{"formula": "CdMg3STe3", "sg": "Pmm2", "xc": "GGA-PBE", "ρ [g cm⁻³]": 3.947, "nearest-neighbor distance averaged over all atoms [Å]": 2.663, "lattice parameter a [Å]": 4.478, "cell length b [Å]": 9.004, "c-axis length [Å]": 6.263, "avg. distance from Mg to its 4 NNs [Å]": 2.714}